First-principles data

Q: What does r2SCAN give for C6 Mo1 Ti5 (C2/m)?
A: The enthalpy of formation is -0.85 eV/atom.

Q: What does r²SCAN+U give for Ba1 F6 Sr1 Ti1 (P2₁/m)?
A: The enthalpy of formation is -3.77 eV/atom.

Q: What does r²SCAN+U give for Li4 Mn3 O9 Sn2 (P6₃cm)?
A: The enthalpy of formation is -2.04 eV/atom.

Q: What does r²SCAN+rVV10 give for Co2BPSe6 (P21/m)?
A: The enthalpy of formation is -0.33 eV/atom.

Task: estimate the r²SCAN0 result for cryolite (sodium aluminum hexafluoride).
Answer: enthalpy of formation -3.49 eV/atom
Experimentally, it has a formation enthalpy of -3297 kJ/mol (cryolite, monoclinic, 298 K).

Q: What does r2SCAN give for Si2 Sn1 Zr6 (Immm)?
A: The enthalpy of formation is -0.65 eV/atom.

Task: estimate the PBEsol result for Li1 Mg2 N8 Ti4 V1 (P4̄m2).
Answer: enthalpy of formation -1.40 eV/atom

Task: estimate the LAK result for Na₂C₂ (disodium acetylide) (Immm).
Answer: enthalpy of formation 0.10 eV/atom
Measurements on Na2C2 (I41/acd) find a formation enthalpy of 0.04451 eV/atom (298 K).

Task: estimate the r²SCAN+rVV10 result for SbAsSe4 (C2).
Answer: enthalpy of formation -0.17 eV/atom

Q: What does r2SCAN give for Mg4 Si1 (P4/nmm)?
A: The enthalpy of formation is -0.04 eV/atom.

Task: estimate the r²SCAN+rVV10 result for Cd1 Co2 Nb1 P3 (Pm).
Answer: enthalpy of formation -0.41 eV/atom

Task: estimate the r²SCAN+U result for Au1 Cr1 Cu1 O5 (P2₁/m).
Answer: enthalpy of formation -1.04 eV/atom